Simulation summary

Li2O [Fm-3m], +1% biaxial strain in the (001) plane
functional: LDA
remark: doubtful
CBM effective mass: 0.50 m_0

Al6 N1 P5 [P31m, No. 157]
functional: PBEsol
compression modulus: 99 GPa